Formula & Space group & System & Functional & Remark & Result \\
\hline
methylated amorphous SiO2 (a model of SiOCH), with 2.8 Si-CH3 and 1.4 OH per nm² & - & reaction Ru(tmm)(CO)3 → Ru(tmm)(CO)2* + CO (Ru(tmm)(CO)3 = tricarbonyl(trimethylenemethane)ruthenium) at a full inhibitor layer of 1,3-dimethylimidazol-2-ylidene (bound by IMe + H* → C5H9N2*; 0.7 per nm²), 1.45 nm² cell, gas at 10 Pa & transition-state theory on r2SCAN+rVV10 & not checked against measurements; one patch of a glass that a learned potential made; the slab may have a lower form; with estimated vibrations & k$_{B}$ T² d ln k$_{des}$/dT for the gaseous product at 250 °C 0.17 eV; log10 of the pre-exponential of the product desorption step in s⁻¹ at 250 °C 14.0; log10 k$_{des}$ (k$_{des}$ in s⁻¹) for the gaseous product at 250 °C 12.4 \\
hexagonal CdPdLa & P$\bar{6}$2m & after r2SCAN structural relaxation & PBEsol + Boltzmann transport with a constant mean free path & not checked against measurements & transverse Lorentz-force magnetoresistance Δρ/ρ (mean over three axes, B × MFP = 100 T nm) 3.2 %; transverse Lorentz-force magnetoresistance Δρ/ρ (mean over three axes, B × MFP = 1000 T nm) 69 %; longitudinal orbital magnetoresistance Δρ/ρ at Bℓ = 100 T nm, averaged over three axes 1.7 %; longitudinal orbital magnetoresistance Δρ/ρ at Bℓ = 1000 T nm, averaged over three axes 29 % \\
Al(CH$_{3}$)$_{3}$ adsorbate on Ru(0001) & - & - & optB88-vdW//rev-vdW-DF2 & the same calculation in rev-vdW-DF2 missed its lab check; some starts fell apart, so it may be short-lived & energy of adsorption (negative = exothermic) -1.74 eV; formation energy relative to Al(s), CH$_{4}$(g) and H$_{2}$(g) 0.09 eV \\
bare copper(111) & - & reaction BuCHCH2 → C6H11* + H* (by C-H scission; BuCHCH2 = 1-hexene), surface cell area 0.88 nm² & rev-vdW-DF2//r2SCAN+rVV10 & r2SCAN+rVV10 missed its lab check on barriers & reaction barrier from the adsorbed state 0.97 eV; transition-state energy relative to the separated reactants 0.32 eV \\